Ca2MgRuO6 [C2/m] | r2SCAN | N(EF): 0.42 per eV per atom
RhCuTeO6 [C2/c] | r²SCAN+U | N(EF): 0.33 per eV per atom
CaInGa3 [Pmn21] | r2SCAN | N(EF): 0.19 per eV per atom
Sr11Sb10 [I4/mmm] | r²SCAN+rVV10 | N(EF): 0.31 per eV per atom